First-principles data

Crystal  Symmetry  Case  Functional  Remark  Result
hydroxylated monoclinic ZrO2(-111), with 2.3 terminal OH, 2.3 bridging OH and 2.3 H2O per nm²  -  reaction O-H* + SiMe3(NMe2) → O-SiMe3* + HNMe2 (first ligand exchange), 1.33 nm² cell  r2SCAN+rVV10  -  length of the new Si-O bond in the product 1.68 Å
CH3 on Al/Ni-terminated NiAl(110) in the presence of preadsorbed CO (8.5 × 10¹⁴ cm⁻²)  -  supercell area of 0.94 nm²  RPBE//rev-vdW-DF2  the same calculation in rev-vdW-DF2 missed its lab check on clean surfaces  adsorption energy (negative if bound) -0.61 eV; change in adsorption energy from the clean surface (positive if weaker) 0.51 eV
glassy Zn2SiO4  -  reaction Si-O + H2O → Si-OH + H-O of one molecule with one Si-O bond, lowest obtained in a survey of bonds of the same type  r2SCAN+rVV10  barely checked against measurements; a learned potential made the glass; probably about 0.2 eV too low, to judge by coupled cluster on molecules; the search is unsure in glasses with a metal; the molecule may have easier ways to react  transition-state energy (relative to the free gas and the empty glass) -0.32 eV
gas-phase reaction Ir(EtCp)(cod) + NH3 → Ir(NH2)(cod) + EtCpH  -  cod: 1,5-cyclooctadiene  ωB97M-V  not checked against measurements; the saddle lies below the separated products; the barrier from the reactants' complex may be much higher  activation enthalpy at 298 K (one step, from separated reactants) 151.4 kJ/mol; Gibbs energy of activation at 298 K and 1 bar (one step, from separated reactants) 199 kJ/mol; Gibbs energy of activation at 500 K and 1 bar (one step, from separated reactants) 232 kJ/mol; Gibbs energy of activation at 700 K and 1 bar (one step, from separated reactants) 264 kJ/mol; activation entropy at 298 K and 1 bar (one step, from separated reactants) -160 J/(mol K)
wurtzite ZnO  -  substitutional La impurity at the Zn site, [defect] = 1×10²⁰ cm⁻³, q = +1, ignoring scattering from mobile carriers  PBEsol (partly with r2SCAN force constants) + T-matrix and Boltzmann transport  the same calculation in r2SCAN missed its lab check on dopants that give free carriers; the defect's scattering is probably a little low  mean phonon-defect scattering rate (1.5 THz) 130 ns⁻¹; mean phonon-defect scattering rate (2 THz) 110 ns⁻¹; mean phonon-defect scattering rate (3 THz) 56 ns⁻¹; mean phonon-defect scattering rate (4 THz) 34 ns⁻¹
4H-SiC  #186  Rh interstitial, net magnetization 1 μB (q = 0), 0 μB (q = -1)  DD-r2SCAN  -  mass-weighted displacement ΔQ between the charge states (0/-1) 3.84 amu^½ Å; largest displacement of an atom between the charge states (0/-1) 0.38 Å
gas-phase dissociative electron attachment e⁻ + TiCpMe → TiCp⁻ + CH3  -  -  PBE0-D3(BJ)//ωB97X-D3(BJ)  not checked against measurements; a ground state's spin is unsure  thermochemical threshold energy at 0 K 2.57 eV
SiBrCl2 adsorbed on Si/Ti-terminated C54-TiSi2(131) (axes a < b < c)  -  -  r2SCAN+rVV10//rev-vdW-DF2  the same calculation in rev-vdW-DF2 missed its lab check  formation energy (against HCl(g), SiH4(g), HBr(g) and H2(g)) -4.63 eV
amorphous SiO2 with 4.1 OH/nm²  -  reaction O-H* + MoCl5 → O-MoCl4* + HCl at a full inhibitor layer of (3-aminopropyl)triethoxysilane (bound by APTES + H* → SiC7H18NO2* + C2H6O; 1.4 per nm²), surface cell area 1.45 nm²  r2SCAN+rVV10  not checked against measurements; one patch of a glass that a learned potential made; the separated products may be too high; the slab has a lower form  reaction energy (from the separated reactants to the separated products) 0.24 eV
gaseous InF3(NHMe2)⁻  -  doublet, anion of: (dimethylamine)trifluoroindium  ωB97X-D3(BJ)  -  Hirshfeld charge on the In atom 0.33 e; Hirshfeld charge on each F atom -0.45 e; Hirshfeld charge on the dimethylamine ligand 0.03 e; Hirshfeld spin population on the In atom 0.74; Hirshfeld spin population on each F atom 0.09; Hirshfeld spin population on the dimethylamine ligand 0.01
monoclinic HfO2  P21/c  Mg on Hf's site, charge 0, atom: Mg with 7 O at 2.03 to 2.33 Å, part of the defect  r2SCAN ΔSCF  such values missed their lab check, which had only other elements; the frozen core may make Mg's shifts 10 to 20% too large  core-level Mg 2p binding-energy shift (relative to Mg on Hf's site at charge -2) 0.59 eV; initial-state part of the Mg 2p shift (relative to Mg on Hf's site at charge -2) 0.59 eV; final-state (screening) part of the Mg 2p shift (relative to Mg on Hf's site at charge -2) 0.00 eV
thermal-mode ALD of IrAl, step 1 IrH(PF3)4, step 2 Al(C2H5)3, on the IrAl(110) growth surface with both Al and Ir in the terminating layer  -  doses: 10 Pa for 2 s then 100 Pa for 10 s, with 5 s purges  a mean-field microkinetic model on RPBE//rev-vdW-DF2 (worse than guessing on published processes)  this model missed its lab check; growth from the precursor alone may be false; no growth of IrAl, with solid C favoured; that may be false, as this functional puts deposition too far uphill  net Al growth per cycle (400 °C) 0.00 atoms/nm²; net Ir growth per cycle (400 °C) 0.00 atoms/nm²
alpha-Al2O3  R-3c  As on Al's site, in its lowest form at each charge  DFT (r2SCAN)  not checked against measurements  lowest principal value of the elastic dipole (positive if it expands the crystal) (charge +2, Fermi level at the valence band top) -1.0 eV; middle principal value of the elastic dipole (positive if it expands the crystal) (charge +2, Fermi level at the valence band top) -1.0 eV; highest principal value of the elastic dipole (positive if it expands the crystal) (charge +2, Fermi level at the valence band top) 15.3 eV
cubic In2O3  -  N interstitial, charge 0, spin 1/2, about C1 symmetry, nucleus: In with 5 O at 2.12 to 2.24 Å and 1 N at 2.16 Å, 2.16 Å from the atom with the most spin  hybrid DFT (HSE06)  -  quadrupole coupling eQVzz/h of ¹¹⁵In -203 MHz; field-gradient asymmetry η 0.79; net spin on the atom (in its Voronoi cell) 0.005 electrons; net s spin on the atom (in its PAW sphere) -0.002 electrons; net p spin on the atom (in its PAW sphere) 0.002 electrons; net d spin on the atom (in its PAW sphere) 0.003 electrons
bare (10-10) β-Si3N4  -  Hf atom (in Cl2Hf; bonded to 2 Cl, and to 3 N of the surface) of reacted HfCl4 (split into Cl2Hf (on N and Si) and 2 × Cl (on Si)), adsorbed at a surface density of 0.76 × 10¹⁴ per cm²  r2SCAN ΔSCF on r2SCAN+rVV10 geometries  its lab check passed, but had no case like this; its calibration, in a metal, may not carry over; other products may be lower; less sure, as electrons probably drifted into a level that the hole pulls down; less sure for a transition metal in a compound  core-level Hf 4f7/2 binding energy (from the vacuum level of the adsorbate-free surface, calibrated to one measured line) 22.92 eV
the reaction WOCl4* + SiH3* → WOCl3* + SiH3Cl* on Si-terminated tetragonal WSi2(112)  -  -  rev-vdW-DF2  further bonds break past the saddle  W-Cl distance in the transition state (breaking bond) 2.42 Å; Cl-Si distance in the transition state (forming bond) 2.62 Å; magnitude of the transition state's imaginary frequency (rigid slab) 157 cm-1; net Bader charge on the adsorbate in the transition state -1.67 e; zero-point correction to the forward barrier -0.05 eV